DFT results

| Crystal | Functional | Remark | ΔEr (each adsorbed species calculated separately) [eV] |
|---|---|---|---|
| the reaction H2* + O* → OH* + H* on Si-terminated tetragonal MoSi2(112) | rev-vdW-DF2 | not checked against measurements | -0.91 |